When MgAg4Ga4 (R3c) is calculated with PBE, the magnetic moment is 0.00 μB/atom. When Li3BeMnN4 (#82) is calculated with PBE, the magnetic moment is 0.00 μB/atom. When TlCrCl3 (#15) is calculated with r2SCAN+U, the magnetic moment is 0.00 μB/atom. When alpha-Fe2O3 (R-3c) is calculated with PBE+U, the magnetic moment is 0.00 μB/atom. In the lab, Fe2O3 (R-3c) shows a saturation moment per atom of 0.002 μB (α (hematite), in a saturating field, along perpendicular to [111], weak ferromagnetic moment of canted antiferromagnet). We ran r2SCAN+U on KCoIO6 (#20) (remark: the magnetic order is undecided) and found that its magnetic moment is 0.11 μB/atom. We ran r2SCAN+U on CaFe7O12 (Immm) (remark: the magnetic order is undecided) and found that its magnetic moment is 0.00 μB/atom. When LiLu2NbO6 (R3) is calculated with r2SCANh, the magnetic moment is 0.00 μB/atom. We ran r2SCAN on CsLuMnTe3 (#63) and found that its magnetic moment is 0.00 μB/atom. We ran r2SCAN+rVV10 on K2ZnI4 (#4) and found that its magnetic moment is 0.00 μB/atom. When YbPt (#221) is calculated with PBE, the magnetic moment is 0.11 μB/atom. When ZnSiTe3 (#12) is calculated with r2SCAN, the magnetic moment is 0.00 μB/atom. When KCaI3 (#63) is calculated with PBE, the magnetic moment is 0.00 μB/atom.